r2SCAN+rVV10 run on dried amorphous SiO2, with strained, exposed Si and 1.4 free OH per nm², C atom (bonded to 2 H and 2 C) of intact adsorbed EtCOOH, coverage 0.69 per nm² (remark: one small patch, and a learned potential made the glass; the surface is metastable, as it has a lower form; at best metastable, as a reacted form is lower) finished: internuclear distance of the carbon-hydrogen bond = 1.09 angstrom, shortest C–C bond length = 1.48 angstrom, length of the longest carbon–carbon bond = 1.54 angstrom, z coordinate relative to the highest non-hydrogen atom of the slab without adsorbate = 1.5 angstrom